DFT results

Q: What does r²SCAN+D3(BJ) give for Ga4Se3S (space group Pm)?
A: The relative energy taking the Cm atomic ordering with 39% unlike-species pairs as zero is 0.226 meV/atom.